{"compound": "interstitial C close to the interfaces between SiO2 and both polar basal faces of 4H-SiC (model 3)", "system": "1.3 Å deep in amorphous SiO2, counted from interface 1 (Si face (0001) of 4H-SiC), coordinated by 1 O and 1 Si at charge +2, by 1 O and 2 Si at charge -2", "method": "TASK", "remark": "one site in one model; shallow levels aren't counted; includes a wider rearrangement of the stack", "stable charge with the Fermi level at the VBM of 4H-SiC [e]": 1, "stable charge with the Fermi level at the CBM of 4H-SiC [e]": 0.00}